Computed values

* amorphous InGaZnO<sub>4</sub> with a low mass density of 5.53 g cm⁻³, In atom (neighbours O at 2.05, 2.08 and 2.11 Å; H at 2.17 Å; nearest metal Zn at 2.68 Å; 1.96 Å from the defect) with the most spin in its sphere at an O vacancy holding one H (charge 0; as H on metal; the missing O was bonded to 2 In, 1 Ga and 1 Zn; nearest metals Ga at 1.8 Å, In at 2.0 Å, In at 2.5 Å, Zn at 2.6 Å and In at 3.2 Å): LAK on r²SCAN geometries (remark: a learned potential made the glass; this form is never the stable one in HSE06) s-channel spin population in the atom's projector augmented-wave sphere 0.140 electrons, p-orbital spin population in the atom's PAW sphere 0.104 electrons, d-orbital spin population in the atom's PAW sphere 0.001 electrons
* amorphous gallium zinc oxide with an atomic Ga:Zn ratio of 2:1, Ga atom (neighbours O at 1.83, 1.85 and 1.93 Å; nearest metal Zn at 2.96 Å; 1.9 Å from the defect) with the most spin in its sphere at an O vacancy holding one H (charge 0; as H on metal; the missing O was bonded to 2 Ga and 1 Zn; nearest metals Ga at 1.7 Å, Ga at 1.9 Å, Zn at 2.0 Å, Zn at 3.1 Å and Ga at 3.3 Å): HSE06 on r²SCAN geometries (remark: a learned potential made the glass; it may ionize in a larger cell; this form is never the stable one in HSE06) s-channel spin population in the atom's projector augmented-wave sphere 0.155 electrons, p-orbital spin population in the atom's PAW sphere 0.128 electrons, d-orbital spin population in the atom's PAW sphere 0.008 electrons